Computed values

crystal; space group; case; method; result
In3Ga3Se8; R-3m; neutral Ga-on-Se antisite (next to 2 Ga and 2 In), 28-atom cell, from the pure elements; r2SCAN; energy of formation 1.06 eV
tetragonal NbTi2CN2(110) surface; I4mm, tetragonal; 6.4 Å thin film; PBEsol; electron work function 3.12 eV
cubic Al3MnY; Pm-3m, cubic; -; PBEsol+DMFT; "largest long-lived d-shell local moment in the paramagnetic state 0.206 μ_B; max. instantaneous d moment 1.800 μ_B; effective mass enhancement 1.194"
tetragonal CoMo3V4; P4/mmm, tetragonal; point defect Hf_Mo (8-fold site), 1 out of 12; PBEsol; ΔE_sub 0.78 eV